Simulation summary

Q: What does r²SCAN+rVV10 with HSE06 band edges give for cubic V3Sn(110)/tetragonal SnO2(110), fit 2 (remark: this method failed a lab check: a barrier's change between two metals on one substrate)?
A: The n-type SBH is -0.611 eV and the p-type SBH is 3.46 eV.

Q: What does r²SCAN+rVV10 with HSE06 band edges give for cubic LuMg(100)/hexagonal AlN(10-10), fit 2 (remark: this method failed a lab check: a barrier's change between two metals on one substrate)?
A: The n-type SBH is 2.31 eV and the p-type SBH is 3.33 eV.

Q: What does r²SCAN with HSE06 band edges give for the Zr/GaP(001) interface (remark: this method failed a lab check: a barrier's change between two contacts on one III–V crystal; this method failed a lab check: a barrier's change between two nitrides or other such compounds on Si or Ge)?
A: The n-type SBH is 0.866 eV and the p-type SBH is 1.37 eV.

Task: estimate the r²SCAN+rVV10 with HSE06 band edges result for tetragonal Mo2B(001)/cubic Si(110), fit 2 (remark: this method failed a lab check: a barrier's change between two metals on one substrate).
Answer: n-type SBH 0.691 eV and p-type SBH 0.424 eV

Q: What does r²SCAN+rVV10 with HSE06 band edges give for hexagonal Co(10-10)/triclinic In4Sn3O12(001) (remark: this method failed a lab check: a barrier's change between two metals on one substrate)?
A: The n-type SBH is -0.187 eV and the p-type SBH is 2.97 eV.

Task: estimate the r²SCAN+rVV10 with HSE06 band edges result for hexagonal NbN(10-10)/cubic CuI(110) (remark: this method failed a lab check: a barrier's change between two metals on one substrate).
Answer: n-type SBH 2.03 eV and p-type SBH 0.522 eV

Task: estimate the r²SCAN+rVV10 with HSE06 band edges result for tetragonal TiAl3(112)/cubic ZnS(110) (remark: this method failed a lab check: a barrier's change between two metals on one substrate).
Answer: n-type SBH 1.13 eV and p-type SBH 2.27 eV

Task: estimate the r²SCAN+rVV10 with HSE06 band edges result for a film of Ir(001) on corundum-type In2O3(0001).
Answer: n-type SBH -0.235 eV

Task: estimate the r²SCAN+rVV10 with HSE06 band edges result for fcc Al(100)/α-NdB3O6(10-1) (remark: this method failed a lab check: a barrier's change between two metals on one substrate; 4f levels left out).
Answer: n-type SBH 3.54 eV and p-type SBH 3.91 eV

Q: What does r²SCAN+rVV10 with HSE06 band edges give for tetragonal TaO2(100)/trigonal MgI2(01-11), fit 3 (remark: this method failed a lab check: a barrier's change between two metals on one substrate)?
A: The n-type SBH is 1.99 eV and the p-type SBH is 2.15 eV.

Task: estimate the r²SCAN+rVV10 with HSE06 band edges result for tetragonal TiSb2(110)/rock-salt MgO(100) (remark: this method failed a lab check: a barrier's change between two metals on one substrate).
Answer: n-type SBH 4.48 eV and p-type SBH 2.22 eV

Task: estimate the r²SCAN+rVV10 with HSE06 band edges result for tetragonal TiAl(001)/tetragonal GeO2(110), fit 4 (remark: this method failed a lab check: a barrier's change between two metals on one substrate).
Answer: n-type SBH -0.0793 eV and p-type SBH 3.83 eV

Q: What does r²SCAN+rVV10 with HSE06 band edges give for a film of Ni(111) on tetragonal zirconia-type HfO2(001)?
A: The n-type SBH is 2.00 eV.
In the lab, Ni on HfO2 shows a Schottky barrier for electrons of 3.4 eV (ALD film on (100) Si, internal photoemission).

Q: What does r²SCAN+rVV10 with HSE06 band edges give for the Bi(01-12)–monolayer MoS2 interface (remark: this method failed a lab check: a barrier's change between two contacts, against spectra)?
A: The n-type SBH is 0.372 eV and the p-type SBH is 1.71 eV.

Task: estimate the r²SCAN with HSE06 band edges result for the Na/AlSb(110) interface (remark: this method failed a lab check: a barrier's change between two contacts on one III–V crystal; this method failed a lab check: a barrier's change between two nitrides or other such compounds on Si or Ge).
Answer: n-type SBH 0.660 eV and p-type SBH 0.911 eV

Task: estimate the r²SCAN+rVV10 with HSE06 band edges result for hexagonal Be(0001)/orthorhombic Mg2SiO4(100), fit 2 (remark: this method failed a lab check: a barrier's change between two metals on one substrate).
Answer: n-type SBH 3.30 eV and p-type SBH 3.48 eV